According to r²SCAN, interstitial Cl in amorphous InGaZnO4 of low density (5.24 g/cm³) (mean over sites) (remark: a learned potential made the glass; not checked against measurements; a lower hop is often missed; one hop doesn't show how mobile it is) has a lowest Cl hopping barrier, q = -1 of 0.64 eV.

According to LDA on r2SCAN+rVV10 geometries, a free-standing (0001) film of 7 cation layers cut from wurtzite (P63mc) GaN (2×2 cell, with 3 × (OH⁻ added on the positive face and H⁺ added on the negative face), doped with 1 Al for Ga per 35 Å² cell, dopants in the middle layers) (remark: not checked against measurements; sensitive to the arrangement of H; its sign can depend on which middle layer the dopants took) has a Δ[E_vac(+P face) − E_vac(−P face)] on doping of 0.05 eV.

According to PBEsol ΔSCF on HSE06 geometries, an N atom (bonded to 3 Si at 1.76 to 1.77 Å; 3.4 Å from the defect's centre; 0.7 Å into the amorphous Si3N4 from the interface) at an N vacancy (charge 0; spin moment 1 μB; 1.2 Å into the amorphous Si3N4 from the interface) in a stack of Si3N4-on-silicon system with (111) substrate orientation (remark: atoms' shifts narrowly missed their lab check; one small model of the interface) has a N 1s initial-state shift referenced to the same atom without the defect of -0.07 eV and a screening part of the defect-induced N 1s core-level shift (same atom, with vs. without the defect) of -0.15 eV.

At the r²SCAN level, a free-standing wire, 0.62 nm across and running along [111], of ZrN (#225) (20 atoms/cell, cell formula Zr10N10, 300 K, I ∥ wire axis) (remark: not checked against measurements; magnetic here, unlike the bulk, perhaps spuriously; another spin state competes) shows a ballistic conductance at E − EF = -0.2 eV of 0.781 G₀, a ballistic conductance at E − EF = -0.1 eV of 0.337 G₀, a ballistic conductance at E − EF = +0.1 eV of 0.660 G₀ and a ballistic conductance at E − EF = +0.2 eV of 1.21 G₀.

According to transition-state theory on rev-vdW-DF2 with r2SCAN+rVV10's prefactor, a single H adatom on uncoated InAs(110) (remark: the same calculation in r2SCAN+rVV10 missed its lab check on barriers) has an adatom hop rate per path along the easy diffusion direction at 25 °C of 0.046 s⁻¹, an adatom hop rate per path along the easy diffusion direction at 100 °C of 38 s⁻¹, an adatom hop rate per path along the easy diffusion direction at 250 °C of 85000 s⁻¹ and an adatom hop rate per path along the easy diffusion direction at 400 °C of 6.3e+06 s⁻¹.

According to r2SCAN+rVV10, the reaction O-InMe(dmp)* + NH3 → O-In(NH2)(dmp)* + CH4 (co-reactant's ligand exchange; following O-H* + InMe2(dmp) → O-InMe(dmp)* + CH4; the grafted In is bonded to one O of the surface; dmp = 3-dimethylaminopropyl) on α-cristobalite SiO2(101) with 4.9 single silanols per nm² (1.63 nm² cell) has a top of the slab's occupied states referenced to vacuum before the step of -5.78 eV and an E_LUMO of the slab vs. vacuum (before the step) of -1.01 eV.

According to ωB97X-D3(BJ), the gas-phase reaction HfCpCl3 + SiH3NHSiH3 → Hf(N(SiH3)2)Cl3 + CpH (second reactant: a molecular model of an imide bridge; surface modeled: silicon nitride) has a molar reaction entropy ΔrS at T = 298 K and p = 1 bar of -5.5 J/(mol K).

According to ωB97M-V/C-PCM//B3LYP-D4, HCl + Ge(OH)(OGeOH) → GeCl(OH) + Ge(OH)2 (in water) (purely implicit solvation in pure water, undissociated molecules at 1 M) (remark: checked against only a few measurements) has a ΔG_rxn at 25 °C of -33.1 kJ/mol.

At the PBEsol on r2SCAN geometries level, Zn_W in a-Ni55W45 (unweighted average over sites) (remark: the same calculation in r2SCAN missed its lab check; a learned potential made the glass; only 1 site gave a value; sites were chosen for an easy hop of the host's atom) shows an activation energy offset from tungsten self-diffusion by vacancy hopping (migration energy difference minus vacancy binding energy) of -0.76 eV.

At the HISS level, an O vacancy near the SiO2/Si(001) interface (model 3) (0.1 Å into the amorphous SiO2 from interface 1, total charge 0, reaction: Si-Si + NH3 → Si-NH2 + H-Si) (remark: one path at one site in one model; the bonds that change differ from those named; may include a change elsewhere in the stack; not checked against measurements) shows an energy change from the isolated neutral site and gaseous NH3 to the initial state of 0.47 eV, an apparent activation energy relative to the separated neutral site and gas-phase NH3 of 2.16 eV and a final-state energy, EFS, with the bare neutral site and NH3 in the gas phase as the energy zero of 0.00 eV.

According to rev-vdW-DF2, a bilayer of PtSSe (Se-Pt-S from the bottom) on H-MoTe2 in AbA BcA stacking (atomic planes listed from the bottom, A/B/C for anions, layers strained to share one in-plane unit cell) (remark: not checked against measurements) has a vacuum-aligned VBM (upper-side vacuum) of -6.089 eV and an E_CBM − E_vac (top side) of -5.084 eV.

At the B3LYP-D4/C-PCM level, the first transition state in the aqueous cleavage of the Si-O bond of Si(OH)3-OSn(OH)3 (a cluster model of a silicate of Sn) by water (3 further explicit waters, in pure water, associative path; at this point: Si-O forms) shows a length of the Si–O bond to the leaving group of 1.748 Å, an imaginary frequency magnitude of 110 cm^-1, a length of the partially formed Si-O bond of 2.228 Å and an angle θ between the incipient bond and the bond to the leaving group (LG) of 177 °.

According to r²SCAN, an O atom (bonded to 4 Zn; 3.11 Å from the defect) at interstitial H (charge -1; as a hydroxyl; nearest metals Zn at 2.3 Å, Zn at 2.4 Å, Zn at 2.5 Å, In at 2.9 Å and Zn at 2.9 Å) in a-In–Ga–Zn–O with cation ratio In:Ga:Zn = 5:1:6 (remark: such values missed their lab check; a learned potential made the glass; it may ionize in a larger cell; metals trap two of the electrons, and in HSE06 such forms are almost never as stable as charge +1; includes a lasting rearrangement of the glass) has a C_Q(¹⁷O) of -1.47 MHz and an asymmetry ηQ of the quadrupole coupling tensor of 0.55.

According to LC-ωPBE-D3(BJ)/SMD//B3LYP-D4, the aqueous-phase oxidation of GeF3-SnH3 (a cluster representing GeSn) at the Ge-Sn bond by the HO2⁻ ion (explicit solvation by 3 extra waters, 1 molar etchant, oxidation in more than one elementary step) (remark: this method missed its lab check; another path, with a much lower barrier, may be taken instead; a lower path may exist) has a Gibbs free energy barrier at 25 °C (largest rise from the reactants or any preceding minimum, including off-path minima) of 105.7 kJ/mol and a decadic logarithm of the Eyring–Polanyi rate per bond in s⁻¹ at 25 °C with etchant at 1 mol dm⁻³ of -5.7.

According to HSE06 + one-dimensional multiphonon theory, an interstitial Mo atom (Mo_i) in alpha-Al2O3 (net magnetization 2 μB (q = +2), 1 μB (q = +1)) (remark: from an extrapolated curve; other routes probably dominate; such values missed their lab check badly, and real capture can be far faster) has a direct multiphonon electron capture cross-section at 300 K, charge state +2 of 3.6e-20 cm², a direct multiphonon electron capture cross-section at 150 K, charge state +2 of 4.8e-20 cm², a direct multiphonon electron capture cross-section at 450 K, charge state +2 of 5.8e-20 cm², an electron trapping coefficient at 300 K via direct multiphonon emission, trap charge state +2 prior to capture of 6.8e-13 cm³/s and an apparent activation energy for thermally activated electron capture, from σn(T) near 300 K, capture at charge +2 of 0.01 eV.

At the r2SCAN + Kubo-Greenwood on PBEsol geometries level, copper atoms randomly occupying nickel lattice sites in NiAl (#221) (mean over directions with stationary atoms, defect-to-lattice-site ratio 25.0:100, or 50% of the nickel positions) shows an electrical resistivity in the T → 0 limit of 7.6 micro-ohm cm and a specific residual resistivity of the defects ρ0/c of 0.30 μΩ cm per % of sites.

According to HSE06, an interstitial Co atom (Co_i) in cubic CaF2 (in the most stable geometry along its diffusion pathway) (remark: the supercell may bias an open shell's anisotropy; not checked against measurements) has a minimum principal component of the elastic dipole tensor, charge state +1, Fermi level at the valence band maximum (positive for expansion) of 3.6 eV, a median eigenvalue of Pij for q = +1 and EF = Ev (positive = lattice expansion) of 3.6 eV and a highest elastic dipole principal value for the defect with charge +1, Fermi level at the top of the valence band (expansion positive) of 8.7 eV.

At the r2SCAN+rVV10 on rev-vdW-DF2 geometries level, an ordered monolayer of the thiol C6H5F9S (R-SH → RS* + H*, R = 1H,1H,2H,2H-perfluorohexyl, H* on a surface anion) on bare wurtzite ZnO(10-10) (remark: not checked against measurements; a small difference, which magnifies errors) shows a ΔE per added molecule (1.99 → 2.39 molecules/nm², ΔE < 0 favorable) of -2.0 eV and a ΔE per added molecule (2.39 → 2.98 molecules/nm², ΔE < 0 favorable) of -2.3 eV.

According to r2SCAN on HSE06 geometries, C on O's site next to W on Hf's site in HfZrO4 (Pc) (polar orthorhombic phase, Hf and Zr in alternate (001) planes, charge -1, spin 1/2, on the O site with 1 Hf and 2 Zr at a mean 2.11 Å, about C1 symmetry, nucleus: Zr with 6 O at 2.05 to 2.25 Å and 1 C at 2.22 Å, 3.17 Å from the atom with the most spin) (remark: hardly checked against measurements for such a metal; the isotropic part lacks core polarization; in a test radical the isotropic part was over 25% off the all-electron value) has a ⁹¹Zr dipolar hyperfine term T (A∥ = a_iso + 2T) of 1.07 MHz.

According to ωB97M-V/SMD//B3LYP-D4, the cleavage of the Ge–O bond of the germanium silicate cluster model GeF3-OSi(OH)3 by HF2⁻ in water (with 3 extra explicit water molecules and 1 M etchant, via an associative route) (remark: this method missed its lab check; no saddle was found, so a constrained structure stands in for it) has an activation free energy ΔG‡ from the isolated reactants to TS1 at 25 °C (H transfer with formation of the Ge-F bond) of 7.3 kJ/mol.

At the r²SCAN level, an O atom (bonded to 1 Ga and 2 Zn at 1.82 to 1.94 Å) in amorphous Ga-Zn oxide (Ga:Zn = 2:1) (defect-free, quenched sample 3) (remark: such values missed their lab check; a learned potential made the glass) shows a C_Q(¹⁷O) of 4.14 MHz and an asymmetry ηQ of the quadrupole coupling tensor of 0.85.

At the HSE06+rVV10 on r2SCAN+rVV10 geometries level, single Sr atom on free-standing monolayer 1H-MoTe2 with a single Mo vacancy (remark: not checked against measurements; a trap on the path costs more to leave; leaving the opening costs more) shows a through-sheet diffusion barrier from where the atom lands of 1.12 eV.

At the r²SCAN level, S at the Σ9 (114)[1-10] symmetric tilt boundary in face-centred cubic Rh (sitting substitutionally on Rh positions, solute excess counted as 0.82 solute atoms per nm²) shows a nearest-neighbour S–Rh spacing (minimum) of 2.27 Å, a net Bader charge of the S solute atom of -0.33 e and a solute-induced expansion normal to the boundary (relative to the clean boundary) of 0.04 Å.

At the HSE06 on r2SCAN geometries level, an O atom (bonded to 3 In; 1.73 Å from the defect) at interstitial H (charge -1; as a hydroxyl; nearest metals Zn at 2.4 Å, In at 2.8 Å, In at 2.9 Å, In at 3.0 Å and In at 3.1 Å) in amorphous ternary oxide containing indium and zinc in a mole ratio of 2 to 1 (remark: such values missed their lab check; a learned potential made the glass; metals trap two of the electrons, and in HSE06 such forms are almost never as stable as charge +1; the sign means little, as η is near 1) shows a C_Q(¹⁷O) of 2.23 MHz.

According to HSE06, a V_As defect in the vicinity of the interface between Al2O3 and the Ga-terminated (001) surface of GaAs (interface 1 (Al2O3 on the upper cation-terminated (001) face of GaAs), 7.6 Å into GaAs, bonded to 4 Ga) (remark: one site in one model; a metastable level; this method missed its lab check) has a Franck–Condon (vertical) charge transition level, +1 → 0, above the GaAs valence band edge of 1.19 eV, a lattice relaxation energy following the vertical +1 → 0 transition of 0.45 eV, a Franck–Condon (vertical) charge transition level, 0 → +1, above the GaAs valence band edge of 0.32 eV, a lattice relaxation energy following the vertical 0 → +1 transition of 0.41 eV and a mass-weighted atomic displacement on charge capture or emission, ΔQ (+1/0) of 6.2 amu^½ Å.

According to rev-vdW-DF2 with HSE06 band edges, Nb substituting for Bi (NbBi) in rhombohedral Bi2Se3 (#166) (atoms exchanged with reservoirs of the pure elements) (remark: not checked against measurements) has a formation energy for EF in the middle of the band gap of -0.82 eV and a preferred defect charge q with the electron chemical potential at mid-gap of 2 e.

According to HSE06, Al substituting for Sc (AlSc) in cubic Sc2O3 (#206) (6-fold O-coordinated Sc site, mean distance 2.12 Å, total magnetic moment 1 μB for q = +1 and 0 μB for q = 0, metastable configuration for q = 0) (remark: such values missed their lab check) has an effective harmonic phonon energy of the q = +1 potential energy curve in the +1/0 configuration coordinate diagram of 38 meV, a Franck–Condon relaxation energy in charge state 0 after a vertical transition from charge state +1 of 1.40 eV, a Huang–Rhys factor in charge state 0, starting from the geometry of charge state +1 of 32, an effective harmonic phonon energy of the q = 0 potential energy curve in the +1/0 configuration coordinate diagram of 39 meV and a 0 K emission peak width (FWHM) for capture of a CBM electron by the +1 charge state of 0.58 eV.

At the ωB97X-D3(BJ) level, the gas-phase oxidative addition Mo(EtCp)2 + SiH4 → MoH(EtCp)2(SiH3) (remark: spin-contaminated) shows an entropy change from separated reactants to the transition state on the singlet potential energy surface at 298 K and 1 bar of -150.7 J/(mol K) and a ΔZPVE from the separated reactants to the singlet TS of 4.5 kJ/mol.

According to HSE06, N on Si's site near the interface of pseudomorphic Si0.75Ge0.25 on Si(001) (7.9 Å into the Si0.75Ge0.25 from interface 1, at a site bonded to 1 Ge + 3 Si) (remark: one site in one model; this method missed its lab check) has a thermodynamic charge transition level ε(+1/0) referenced to the Si0.75Ge0.25 valence band maximum of 0.16 eV, an Ec − E(+1/0), Si0.75Ge0.25 of 0.75 eV, a thermodynamic transition level ε(+1/0) relative to the Si valence band maximum of 0.42 eV, a (+1/0) charge transition level below the CBM of Si of 0.71 eV, a thermodynamic charge transition level ε(0/-1) referenced to the Si0.75Ge0.25 valence band maximum of 0.58 eV and an Ec − E(0/-1), Si0.75Ge0.25 of 0.34 eV.

According to PBEsol on r2SCAN geometries, V substituting for Nb in amorphous Ni60Nb40 (unweighted average over sites) (remark: not checked against measurements; a learned potential made the glass; only 2 sites gave a value; sites were chosen for an easy hop of the host's atom) has an impurity–vacancy binding energy with a neighboring V_Nb (positive values mean attraction) of -0.09 eV and an Em into a neighbouring V_Nb of 0.87 eV.

At the r2SCAN+rVV10 level, Al,Si-codoped m-HfO2 (P21/c), 12.5% Al and 6.25% Si per cation site, compensating V_O on 3.12% of O sites (σ = 0, single SQS configuration, Hf26Al4Si2O62) (remark: not checked against measurements) shows a relative energy with respect to the ferroelectric Pca2_1 phase of -77.9 meV per formula unit.

At the harmonic transition-state theory on RPBE//rev-vdW-DF2 level, the reaction N(CH3)2* → CH3NCH2* + H* on Si-terminated NbSi2(10-12) precovered with 13.7 Si per nm² (1.53 nm² cell) (remark: the surface itself rearranges; the layer rearranges into a lower form than its reference; the layer has a lower arrangement that the search missed) shows a log10 kb (s⁻¹ per site, unit coverages) at 300 °C of 5.1.